Computed values

Hf4ZnN2S in P-6m2
functional: r²SCAN
formation energy: -1.36 eV per atom

trigonal Sn$_2$GeSi$_5$ in P3m1, #156
functional: LDA
formation energy: 0.15 eV per atom

tetragonal LaRu$_2$Ga$_2$C (lanthanum ruthenium gallium carbide) in P4/mmm, #123
functional: HSE06
formation energy: -0.55 eV per atom

monoclinic Y$_4$HfZr$_3$Sb$_4$ (yttrium hafnium zirconium antimonide) in C2/m, #12
functional: r2SCAN+rVV10
formation energy: -0.95 eV per atom